Simulation summary

| compound | symmetry | case | theory | remark | ΔE_sub [eV] |
|---|---|---|---|---|---|
| C6MoSi4Zr | Pmm2, no. 25 | Hf incorporated on the Zr sublattice (Hf_Zr), 1 in 4 | PET-OMAD-S (machine-learned potential) | - | -0.1 |
| iridium silicide Ir2Si | Pnma, no. 62 | Al incorporated on the Si sublattice (Al_Si), 1 in 8 | r2SCAN+SOC | doubtful: it includes the strain energy of another functional's geometry | -0.3 |
| Ge2O8ScTa | I-4m2, no. 119 | Cl incorporated on the O sublattice (Cl_O) (site 1 of 2), 1 in 32 | WC | doubtful: it includes the strain energy of another functional's geometry | 3.7 |
| pyrite-type O2Ru | - | N incorporated on the O sublattice (N_O), 1 in 32 | MACE-MPA-0 (machine-learned potential) | - | 2.8 |
| Cu2GeSe4Sr | Ama2, no. 40 | B incorporated on the Ge sublattice (B_Ge), 1 in 4 | PET-OMat-S (machine-learned potential) | - | 0.8 |
| lanthanum scandium rhodium germanide La2ScRh4Ge3 | C222, no. 21 | Ga incorporated on the Ge sublattice (Ga_Ge) (8-fold site), 1 in 9 | PBEsol | - | 0.4 |
| WC-type NTa | - | Re incorporated on the Ta sublattice (Re_Ta), 1 in 18 | r²SCAN | - | 3.8 |
| scandium silicide Sc5Si3 | P6_3/mcm, no. 193 | Mg incorporated on the Sc sublattice (Mg_Sc) (15-fold site), 1 in 20 | r2SCAN+SOC | doubtful: it includes the strain energy of another functional's geometry | 1.1 |
| Rh-Ni-Al compound Rh3NiAl4 | P4/mmm, no. 123 | Cu incorporated on the Rh sublattice (Cu_Rh) (14-fold site), 1 in 12 | PBEsol | - | 1.7 |
| Ru-Pd-Ga-Al compound RuPdGaAl | F-43m, no. 216 | Si incorporated on the Ga sublattice (Si_Ga), 1 in 8 | PBEsol | - | 0.1 |
| Nb-Rh compound NbRh | Pmma, no. 51 | Cr incorporated on the Nb sublattice (Cr_Nb) (site 1 of 2), 1 in 12 | MACE-MPA-0 (machine-learned potential) | - | 0.7 |
| calcium aluminum silicide CaAlSi | I4_1md, no. 109 | Sb incorporated on the Si sublattice (Sb_Si), 1 in 10 | r²SCAN | - | -0.2 |
| scandium aluminum nitride ScAlN2 | R3m, no. 160 | S incorporated on the N sublattice (S_N) (next to 4 Sc), 1 in 16 | PET-OMat-S+D3(BJ) (machine-learned potential) | - | 1.2 |
| La2Cu2O5 | Pbam | Cd substituting for Cu, 1 in 8 | r2SCAN+rVV10 | doubtful: the cells may be in different spin or electronic states, so their differences needn't come from the stated change | 0.2 |
| wurtz-kesterite GeLi2Se4Zn | - | Mg incorporated on the Li sublattice (Mg_Li) (site 1 of 2), 1 in 8 | HSE06 | doubtful: it includes the strain energy of another functional's geometry | 1.0 |
| hexagonal Ga2S3 | P6_1, no. 169 | Rh incorporated on the Ga sublattice (Rh_Ga) (site 2 of 2), 1 in 12 | HSE06 | - | 1.7 |